Computed values

When Ti3Nb3GeSi2 (P-62m) is calculated with r²SCAN, the CIE 1976 lightness is 81, the CIELAB a* is -3, the yellowness (b*) is 16 and the chroma (C*ab) is 17.

We ran r²SCAN on La3FeC4 (C2/m) and found that its Vzz at the Fe nucleus is -14.3 ×10²¹ V/m² and its electric field gradient asymmetry η at the iron nucleus is 0.21.